First-principles data

At the r2SCAN+rVV10 level, two parallel WSi2N4 layers in the registry midway between AbBcBbA BcCaCcB and AbBcBbA CaAbAaC (at +4% biaxial strain, sites lettered from the bottom, anions in capitals) (remark: not checked against measurements) shows an energy relative to AbBcBbA BcCaCcB stacking of 17.43 meV per unit cell and an interlayer spacing between the facing atomic planes of 3.073 Å.
At the rev-vdW-DF2 level, a bilayer of WSiGeN4 (N-Si-N-W-N-Ge-N from the bottom) on WSiGeN4 (N-Ge-N-W-N-Si-N from the bottom) in AbBcBbA AbBcBbA stacking (sites lettered from the bottom, anions in capitals) (remark: not checked against measurements) shows an energy relative to AbBcBbA BcCaCcB stacking of 63.86 meV per unit cell and an interlayer spacing between the facing atomic planes of 3.522 Å.
At the optB86b-vdW level, two parallel MoSi2N4 layers in the registry midway between AbBcBbA BcCaCcB and AbBcBbA CaAbAaC (at +4% biaxial strain, sites lettered from the bottom, anions in capitals) (remark: not checked against measurements) shows an energy relative to AbBcBbA BcCaCcB stacking of 16.28 meV per unit cell and an interlayer spacing between the facing atomic planes of 3.062 Å.